{"compound": "O vacancy near the interface of a SiO2 layer on the polar faces of Al0.25Ga0.75N", "system": "1.0 Å into the amorphous SiO2 from interface 1, the metal face, (0001), of Al0.25Ga0.75N against SiO2, at a site bonded to 1 Al + 1 Si", "method": "DFT-r2SCAN", "remark": "one site in one model; shallow levels aren't counted; includes a wider rearrangement of the stack", "most stable defect charge state with the Fermi energy at the valence-band maximum of Al0.25Ga0.75N [e]": 2, "stable charge q at the Al0.25Ga0.75N conduction-band edge Fermi level position [e]": 0.00}
{"compound": "nitrogen dangling bond with two Si neighbours and one Ga neighbour plus an added F atom, near the interface of Si3N4 grown on the polar faces of Al0.25Ga0.75N", "system": "1.3 Å into the amorphous Si3N4 from interface 1, the metal face, (0001), of Al0.25Ga0.75N against Si3N4", "method": "DFT-HSE06", "remark": "one site in one model; shallow levels aren't counted; a lower structure may be missing; the passivant also bonds to other atoms; the passivant doesn't stay bonded at the defect; the defect moves or rebonds away from this site", "most stable defect charge state with the Fermi energy at the valence-band maximum of Al0.25Ga0.75N [e]": 0.00, "stable charge q at the Al0.25Ga0.75N conduction-band edge Fermi level position [e]": -2}
{"compound": "interstitial O atom near the interface of Al2O3 with Al0.25Ga0.75N(0001)", "system": "3.8 Å into the amorphous Al2O3 from interface 1, the Ga face, (0001), of Al0.25Ga0.75N against Al2O3, bonded to 2 Al + 1 O at charge 0, bonded to 3 Al at charge -2", "method": "TASK", "remark": "one site in one model; shallow levels aren't counted", "most stable defect charge state with the Fermi energy at the valence-band maximum of Al0.25Ga0.75N [e]": 0.00, "stable charge q at the Al0.25Ga0.75N conduction-band edge Fermi level position [e]": -2}